Simulation summary

PBE run on NbMn₂ Laves phase finished: calculated band-gap energy = 0.0 eV
r2SCAN run on MgSiO3 (R3c) finished: calculated band-gap energy = 6.4 eV [lab value: MgSiO3 (enstatite, Pbca): band gap = 8.8 eV (300 K, normal-incidence specular reflectance)]